When a Co_Ti (q = 0) center in tetragonal TiCrCo2 (space group P4/mmm, no. 123) (32-atom supercell) is calculated with LDA, the density of states within about 0.4 eV of the Fermi energy is 1.077 states/eV per atom, the spin polarisation in the vicinity of the Fermi level is 29.42 %, the net spin magnetization integrated over the cell is 34.52 μ_B and the highest spin moment of any atom is 2.152 μ_B. We ran HSE12 on a Pt_Ni center in rhombohedral Ti2Ni2Zn3 (space group R-3m, no. 166) (1 in every 8 substituted) and found that its density of states within about 0.4 eV of the Fermi energy is 0.313 states/eV per atom. When rhombohedral Ag2Pt3Cu3 (space group R-3m, no. 166) is calculated with EAM (force field), the bulk modulus B0 is 176 GPa. We ran vdW-DF on a Si_Al center (9-fold site) in trigonal CoAgAl3 (space group P3m1, no. 156) (1 in every 27 substituted) and found that its density of states within about 0.4 eV of the Fermi energy is 0.288 states/eV per atom. We ran r2SCAN on a Cl_In (q = 0) center in cubic MgInCl3 (space group Pm-3m, no. 221) (40-atom supercell) (remark: doubtful: the cell's symmetry or starting geometry may have kept it from a lower structure) and found that its mean radial displacement of the defect's first coordination shell (positive outward) is 0.164 Å and its largest host-atom relaxation distance is 0.164 Å. When a neutral O vacancy (next to 1 Si) in SnGeSi2O8 (space group P-4) (24-atom cell) is calculated with AM05, the calculated largest energy gap near the Fermi level is 3.748 eV and the calculated energy of the lowest unoccupied state relative to the highest occupied state is 3.748 eV. When the (11-20) surface plane of rhombohedral Ca4Ag2ZnGa (space group R-3m, no. 166) (10.3 Å thick layer) is calculated with HSE06, the calculated band gap Eg is 0.00 eV. We ran HSE06 on a V_Ca (q = 0) center in hexagonal CaAuAs (space group P6_3mc, no. 186) (24-atom supercell, referenced to the pure elements) (remark: doubtful: it includes the strain energy of another functional's geometry) and found that its energy of formation is 3.23 eV. When the (110) surface of La3Pd (space group Cmcm) (3.7 Å film) is calculated with r2SCAN+SOC, the vacuum work function is 2.62 eV. We ran r2SCAN on the (110) surface plane of monoclinic CsZnBr3 (space group C2/m, no. 12) (7.7 Å thick layer) and found that its E_surf is 0.11 J m⁻². When a S_O center (site 3 of 8) in monoclinic ordered Mg0.875Zn0.125O (space group Cm, no. 8) (1 in every 32 substituted) is calculated with HSE06 (remark: doubtful: it includes the strain energy of another functional's geometry), the energy of substitution is 3.00 eV. We ran TASK on cubic Pt7Ag (space group Fm-3m, no. 225) and found that its density of states within about 0.4 eV of the Fermi energy is 1.086 states/eV per atom. When orthorhombic CoGa2Al6 (space group Immm, no. 71) is calculated with MACE-MPA-0 (machine-learned potential), the Hill-averaged shear modulus GH is 28.57 GPa, the Hill Young's modulus EH is 76.30 GPa, the Poisson's ratio (Voigt–Reuss–Hill average) is 0.336, the longitudinal wave speed cL in a polycrystal is 5.448 km s⁻¹, the aggregate shear-wave velocity VS is 2.711 km s⁻¹ and the Debye temperature derived from elastic moduli is 351.5 K. We ran LDA on hexagonal UNi2 (space group P6_3/mmc, no. 194) and found that its density of states within about 0.4 eV of the Fermi energy is 1.861 states/eV per atom, its spin polarisation in the vicinity of the Fermi level is 20.13 % and its highest spin moment of any atom is 0.943 μ_B. When the (010) surface plane of orthorhombic La2CuSn6 (space group Amm2, no. 38) (8.9 Å thick layer) is calculated with LDA (remark: doubtful: it includes the strain energy of another functional's geometry), the E_surf is 0.93 J m⁻². We ran BLYP on orthorhombic MoNi2Si3 (space group Pmc2_1, no. 26) and found that its ΔEf is -0.27 eV/atom. When a (100) thin film of Sc5HfN4 (thickness ≈ 13 Å, indices referred to the ordered cell, In substituted for the outermost Sc) is calculated with PBEsol, the calculated band gap Eg is 0.00 eV. We ran SCAN+rVV10 on Si substituting for Ga in PdGaO2 (space group P63/mmc) (25% Si) and found that its density of states within about 0.4 eV of the Fermi energy is 0.251 states/eV per atom. We ran PET-OMat-S (machine-learned potential) on cubic CeY3Ag8In4 (space group Pm-3m, no. 221) and found that its aggregate shear-wave velocity VS is 1.644 km s⁻¹ and its Debye temperature derived from elastic moduli is 197.3 K. We ran AM05 on the (110) surface plane of tetragonal Ti3Ni2 (space group P4/mmm, no. 123) (6.3 Å thick layer) and found that its vacuum work function is 3.40 eV. We ran r2SCAN on the (100) surface of Nb8Mn (space group I4/mmm) (14.5 Å film) and found that its E_surf is 2.42 J m⁻². When a V_P (q = 0) center (next to 3 Ga and 1 In) in monoclinic In2GaPAs2 (space group Pm, no. 6) (24-atom supercell, referenced to the pure elements) is calculated with HSE06 (remark: doubtful: it includes the strain energy of another functional's geometry), the energy of formation is 2.89 eV. We ran HSE12s on monoclinic ScGaIn6Al2N10 (space group C2, no. 5) and found that its mixing enthalpy with respect to Imm2 ScIn3AlN5 and Imm2 GaIn3AlN5 is 1.955 meV per atom. When monoclinic Cr3Rh7 (space group C2/m, no. 12) is calculated with r2SCAN (remark: not the ground state; doubtful: it includes the strain energy of another functional's geometry), the ΔEf is -0.09 eV/atom. When the (101) surface plane of tetragonal GdNbO4 (space group I4_1/a, no. 88) (14.2 Å thick layer) is calculated with PBEsol, the mean distance to the closest neighbouring atom is 1.947 Å, the vertical distance between the film's topmost and bottommost nuclei is 13.28 Å and the shortest nearest-neighbor distance is 1.825 Å. When a Ta_Al center in tetragonal Pt2CuAl (space group P4/mmm, no. 123) (1 in every 8 substituted) is calculated with optB88-vdW (remark: doubtful: it includes the strain energy of another functional's geometry), the energy of substitution is 0.74 eV. We ran PBEsol on the (010) surface plane of orthorhombic Y6RuRh5 (space group Cmmm, no. 65) (14.3 Å thick layer) and found that its density of states within about 0.2 eV of the Fermi energy is 0.584 states/eV per atom. We ran LDA on the (100) surface plane of orthorhombic K2PtSb2 (space group Cmcm, no. 63) (10.3 Å thick layer) (remark: doubtful: it includes the strain energy of another functional's geometry) and found that its E_surf is 0.36 J m⁻². When BaAgF6 (space group C2/m) is calculated with SevenNet-0 (machine-learned potential) (remark: doubtful), the elastic stiffness coefficient c44 is 11.15 GPa, the Poisson's ratio (Voigt–Reuss–Hill average) is 0.378, the longitudinal wave speed cL in a polycrystal is 3.799 km s⁻¹, the aggregate shear-wave velocity VS is 1.681 km s⁻¹ and the Debye temperature derived from elastic moduli is 225.8 K. When hexagonal Y3NiAlS7 (space group P6_3, no. 173) is calculated with PBEsol, the highest spin moment of any atom is 1.141 μ_B. When orthorhombic InAl4P4As (space group Imm2, no. 44) is calculated with PBEsol (remark: without LO-TO splitting), the highest-frequency Γ mode without LO–TO splitting is 451 cm⁻¹. When monoclinic K2Ir2Te3Se (space group Cm, no. 8) is calculated with MACE-MPA-0 (machine-learned potential), the aggregate shear-wave velocity VS is 1.822 km s⁻¹ and the Debye temperature derived from elastic moduli is 201.1 K.